[r2SCAN meta-GGA] ordered Ba₀.₅Sr₀.₅IBr (Pmn2₁): mean electron mass = 0.52 m_e
[r2SCAN meta-GGA] K₅H₄F (R3̄m), +1.2% shear strain between [0001] and [11-20]: energy relative to the unstrained cell = 0.135 meV/atom, shear stress = 0.167 GPa